formula, symmetry, functional, average bond length from Sr to its 9 closest atoms [Å]
MoSrO4, "P21/m, monoclinic", HSE06, 2.735